Computed values

Compound & Space group & System & Theory & Remark & Result & experiment \\
\hline
Fr4RbBr5 & Immm, no. 71 & (001) surface, film 12.8 angstroms in thickness & optPBE-vdW & - & calculated lowest direct bandgap 3.124 eV & - \\
Ba3Y2O6 & I4/mmm, no. 139 & (101) surface, film 4.3 angstroms in thickness & MACE-MPA-0 (machine-learned potential) & - & surface energy 0.56 J m⁻² & - \\
Ge2BiSb3Te8 & Cm, no. 8 & - & HSE06 & - & calculated largest gap near E_F 0.426 eV; calculated E_LUMO − E_HOMO 0.426 eV & - \\
NiRh2S4 & Fd-3m & - & PBEsol+DMFT & - & long-time d-shell moment in the paramagnet (maximum over sites) 0.200 Bohr magnetons; largest unscreened (instantaneous) d-shell local moment 1.206 Bohr magnetons; quasiparticle mass enhancement 1/Z 1.295 & - \\
CsRb3Au4 & R-3m, no. 166 & (10-10) surface, film 8.3 angstroms in thickness & HSE06 & - & CBM depth below vacuum 2.23 eV & - \\
PdPtAg2O4 & P2/m, no. 10 & - & r2SCAN & - & average distance between Pd and its 4 nearest neighbours 2.024 Å; average distance between Pt and its 4 nearest neighbours 2.015 Å & - \\
B2 PdAl & - & point defect Na_Pd, 1 in every 16 substituted & MS-PBEl & doubtful: it includes the strain energy of another functional's geometry & ΔE_sub 3.18 eV & - \\
Mg4HgPbSe4Te2 & Cm & - & SevenNet-0 (machine-learned potential) & - & compression modulus 37 GPa & - \\
Rb4CaBr6 & R-3c, no. 167 & point defect V_Ca×, pure-element reservoirs, 44-atom supercell & vdW-DF2 & doubtful: it includes the strain energy of another functional's geometry & formation enthalpy 8.08 eV & - \\
HfSnO4 & I-4m2, no. 119 & point defect V_Sn×, 30-site supercell & r2SCAN & - & average outward movement of the atoms coordinating the defect site 0.164 Å; maximum change in position of a host atom 0.224 Å & - \\
Fr2PoCl4Br2 & I4/mmm, no. 139 & (101) surface, film 12.4 angstroms in thickness & HSE06 & - & valence band maximum below the vacuum level 6.94 eV & - \\
MgHgS2 & Cm, no. 8 & (010) surface, film 4.1 angstroms in thickness & HSE06 & - & CBM depth below vacuum 3.58 eV & - \\
tantalum disulfide & - & 2D sheet & PBEsol & doubtful: the cell's symmetry or starting geometry may have kept it from a lower structure & density of states within about 0.4 eV of the Fermi energy 0.612 states/eV per atom & - \\
Sc2GaAlN4 & C2/m & (010) surface, 4.6 Å film & LDA & - & calculated lowest direct bandgap 0.735 eV & - \\
VMoNi14 & Imm2, no. 44 & - & HSE03 & - & mean atomic volume 10.8 Å³/atom & - \\
MnAu5Zn2 & Pbam, no. 55 & point defect V_Mn×, 32-site supercell & LDA & - & density of states within about 0.4 eV of the Fermi energy 0.381 states/eV per atom; spin polarization near the Fermi level -17.57 %; cell spin magnetic moment 11.76 Bohr magnetons; largest single-site spin moment (m_max) 3.894 Bohr magnetons & - \\
bridgmanite (MgSiO3) & Pnma & Bi substituting for Mg, 1 in 8 & HISS & - & calculated largest gap near E_F 4.502 eV; calculated E_LUMO − E_HOMO 2.013 eV; cell spin magnetic moment 1 Bohr magnetons; largest single-site spin moment (m_max) 0.221 Bohr magnetons & undoped MgSiO3 (enstatite, Pbca): band gap = 8.8 eV (300 K, normal-incidence specular reflectance) \\
Co5Pd & P-3m1, no. 164 & (10-10) surface, film 6.6 angstroms in thickness & HISS & doubtful: the cells may be in different spin or electronic states, so their differences needn't come from the stated change & magnetic moment 1.75 Bohr magnetons per atom & - \\
V3Ru4Zn & R-3m, no. 166 & (11-20) surface, film 8.4 angstroms in thickness & r2SCAN & - & density of states within about 0.2 eV of the Fermi energy 0.695 states/eV per atom & - \\
Ag2ZnSnS4 & I-42m & Fe substituting for Sn, 1 in 4 & PBEsol & - & cell spin magnetic moment 4 Bohr magnetons; largest single-site spin moment (m_max) 3.087 Bohr magnetons & - \\
Ba2HfFeO6 & Fm-3m, no. 225 & point defect Hf_Ba×, pure-element reservoirs, 30-atom supercell & HSE06 & doubtful: it includes the strain energy of another functional's geometry & formation enthalpy -4.38 eV & - \\
BaSr3S4 & P4/mmm, no. 123 & point defect V_Sr× (site 1 of 2), 32-site supercell & PBEsol & doubtful: the moment doesn't fit the electron count, so bands are partly filled on this k-mesh & cell spin magnetic moment 1.501 Bohr magnetons; largest single-site spin moment (m_max) 0.203 Bohr magnetons & - \\
In2CoNiSb2 & - & thin (11-20)-oriented layer, ~9 Å thick ({110} of the parent cubic lattice), outermost Co replaced by Ag & PBEsol & - & mean distance to the closest neighbouring atom 2.611 Å; separation of the outermost nuclei along the surface normal 7.095 Å; nearest-neighbor distance between a substituted site and the rest of the film 2.820 Å & - \\
RhPt2 & I4/mmm, no. 139 & point defect Ni_Rh, 1 in every 9 substituted & PBEsol & - & ΔE_sub -0.13 eV & - \\